| compound | symmetry | method | DOS near EF (about ±0.2 eV) [states/eV per atom] | spin polarisation near the Fermi level [%] | highest spin magnetic moment among all atomic sites [μ_B] |
|---|---|---|---|---|---|
| TiW3C2N2 | P3m1 | r2SCAN | 0.288 | -10.12 | 0.481 |